Calculated properties

r2SCAN + transition-state theory with r2SCAN vibrations predicts that paired Li and Al vacancies in lithium aluminide (No. 227) (remark: this method missed its lab check on diffusion in compounds; its lowest form is 2 × Li vacancy plus Li on Al's site; a lower path may exist) has a base-10 logarithm of the defect diffusivity in cm²/s at 300 °C of -14.3. ωB97X-D3(BJ) gives gaseous Mo(C2H5)CpI(CO)(NO) a dipole moment of 5.01 D. ωB97M-V//ωB97X-D3(BJ) predicts that the gas-phase dissociation Ir(MeCp)2⁻ → Ir(MeCp) + MeCp⁻ (remark: not checked against measurements) has an energy of dissociation at 0 K of 3.37 eV. transition-state theory on r2SCAN+rVV10 predicts that the reaction O-[C5H13O2Si]* + Ru(EtCp)2 → O-Ru(EtCp)* + [C5H13O2Si]EtCp (Ru(EtCp)2 = bis(ethylcyclopentadienyl)ruthenium) at a full inhibitor layer of trimethoxy(propyl)silane (bound by Si(nPr)(OMe)3 + H* → SiC5H13O2* + CH4O; 1.6 per nm²) on amorphous Ta2O5 with 4.7 OH per nm² (1.27 nm² cell, gas at 10 Pa) (remark: not checked against measurements; a higher saddle may lie on the way; from a constrained structure, not a true saddle; one patch of a glass that a learned potential made; the products lie above the transition state; the slab has a lower form; with estimated vibrations) has a log₁₀ of the net reaction rate per surface site (s⁻¹) at 150 °C, side reactions ignored of -46.1, a log₁₀ of the net reaction rate per surface site (s⁻¹) at 250 °C, side reactions ignored of -36.5 and a log₁₀ of the net reaction rate per surface site (s⁻¹) at 350 °C, side reactions ignored of -30.4. CCSD(T)//ωB97X-D3(BJ) gives the gas-phase dissociative ionization e⁻ + HfF2(NH2) → HfF2⁺ + NH2 + 2 e⁻ (remark: not checked against measurements) a thermochemical reaction threshold ΔE(0 K) of 12.10 eV. hybrid DFT (HSE06) predicts that silver ad-atom on a single freestanding sheet of 2H-phase MoS2 (remark: such sites, shapes and spins missed their lab check) has a net spin magnetic moment (q = +1) of 0.0 μ_B, an Ag–S bond length to the nearest neighbor (q = +1) of 2.68 Å, a height of the Ag atom above the outermost atomic plane (q = +1) of 1.97 Å, a Bader net charge on silver in charge state +1 of 0.64 e, a net spin magnetic moment (q = 0) of 1 μ_B and an Ag–S bond length to the nearest neighbor (q = 0) of 2.80 Å. DFT (r2SCAN) gives a Zn atom (bonded to 4 O; to 5 O without the defect; 2.61 Å from the defect) at an O vacancy holding one H (charge +1; as H on metal; the missing O was bonded to 1 In, 1 Ga and 2 Zn; nearest metals Ga at 1.9 Å, Zn at 2.0 Å, In at 2.5 Å, Zn at 2.6 Å and Zn at 3.3 Å) in amorphous In-Ga-Zn-O (In:Ga:Zn = 1:1:4) (remark: such values missed their lab check; a learned potential made the glass) a QCC C_Q for Zn-67 of -18.1 MHz and a quadrupolar asymmetry parameter ηQ of 0.59. HSE06 on r2SCAN geometries predicts that a Ga atom (bonded to 4 O; 3.21 Å from the defect) at an O vacancy holding one H (charge -1; as H on metal; the missing O was bonded to 2 In and 2 Zn; nearest metals Zn at 2.0 Å, In at 2.3 Å, In at 2.4 Å, Ga at 2.5 Å and Zn at 2.6 Å) in amorphous In-Ga-Zn-O (In:Ga:Zn = 3:1:1) (remark: such values missed their lab check; a learned potential made the glass; it may ionize in a larger cell; metals trap two of the electrons, and in HSE06 such forms are almost never as stable as charge +1) has a nuclear quadrupole coupling constant C_Q of ⁷¹Ga of 14.0 MHz. DFT (r2SCAN) predicts that phosphorus at a coherent Σ3 (111)[1-10] twin boundary in face-centered cubic iridium (solute in place of Ir, solute density per area 5.21 nm⁻²) has a shortest P–Ir interatomic distance of 2.40 Å, a Bader charge on the phosphorus solute of 0.14 e and a dilation normal to the GB plane relative to the clean GB of -0.03 Å. a collision-limit estimate on ωB97M-V//PBE0-D3(BJ) gives the gas-phase reaction BH2(OEt) → BH2 + OEt (remark: not checked against measurements) a log10 of the upper limit to the high-pressure-limit rate constant (s⁻¹) at 200 °C of -45.7, a log10 of the upper limit to the high-pressure-limit rate constant (s⁻¹) at 300 °C of -34.4 and a log10 of the upper limit to the high-pressure-limit rate constant (s⁻¹) at 400 °C of -26.4. rev-vdW-DF2 gives the surface reaction TiI* → Ti* + I* on the N/Ti-terminated TiN(100) surface (remark: this method missed its lab check; the top lies below the separated reactants or products) an ETS − EIS, with the adsorbed reactant as initial state of 0.83 eV. LAK + Boltzmann transport with a constant mean free path gives Li2MgTl (Fm-3m) (r2SCAN structure) (remark: the same calculation in r2SCAN missed its lab check) an ordinary Hall effect (OHE) coefficient at 295 K (weak field, negative for electrons) of 0.820 ×10⁻¹⁰ m³/C. r2SCAN+rVV10//rev-vdW-DF2 predicts that the sublimation Ag2(C10H19N2)2(s) → Ag2(C10H19N2)2(g) (C10H19N2 has SMILES CC(C)(C)N=C1CCC(C)(C)[N-]1) (molecular crystal, space group P21/c, 2 formula units per primitive cell) (remark: the same calculation in rev-vdW-DF2 missed its lab check on differences between like compounds) has a vibrationless sublimation energy Δ_subE at 0 K of 169.0 kJ mol⁻¹ and a sublimation enthalpy at 298 K from the static energy with a −2RT correction of 164.0 kJ mol⁻¹. B3LYP-D4/C-PCM gives the aqueous oxidation of the Si-Si bond of SiH2(OH)-SiH2PH2 (a cluster model of phosphorus-doped silicon) by peracetic acid (explicit solvation by 3 extra waters, 1 molar etchant, oxidation in more than one elementary step) (remark: this method missed its lab check) a Gibbs free energy rise ΔG (25 °C, between the two barrier-defining points of ωB97M-V) of 74.9 kJ mol⁻¹. r2SCAN+rVV10 on rescaled rev-vdW-DF2 geometries gives Ga in place of one Cu atom 1.8 Å below the Cu(100) surface (remark: the same calculation in rev-vdW-DF2 missed its lab check on pure metals) an E_subst for Ga replacing Cu, with μ(Ga) = E(GaH3, gas) − (3/2)E(H2, gas) and μ(Cu) = E(solid Cu) per atom of -1.90 eV and an E_seg (vs. equivalent site 5.4 Å deep, negative when this site is preferred) of 0.09 eV. ωB97M-V//ωB97X-D3(BJ) predicts that the Mo⁺ + O⁻ ion-pair channel in gas-phase electron–MoO collisions (remark: not checked against measurements; unsure, as CCSD(T) disagrees) has a thermochemical reaction threshold ΔE(0 K) of 10.61 eV.